First-principles data

## gaseous HfCl2I, name: dichloroiodohafnium
r2SCAN-D4//ωB97X-D3(BJ) results
remark: not checked against measurements
vertical ionization energy: 7.85 eV
adiabatic ionization energy: 7.60 eV
adiabatic electron affinity: 1.13 eV

## Si(100)-(2×1), with one H on each dimer atom, reaction HfCp2Me2 → Hf(C5H5)2Me* + Me* (opening one of the surface's Si-Si bonds; HfCp2Me2 = bis(cyclopentadienyl)dimethylhafnium), 1.18 nm² cell
r2SCAN+rVV10 results
remark: not checked against measurements
reaction energy (from the separated reactants to the adsorbed products): -0.44 eV